Within r2SCAN, Ir2CoSi (space group Cmcm) is found to have an interband ε2 (3 eV) of 17 and an interband ε2 (5 eV) of 9.0.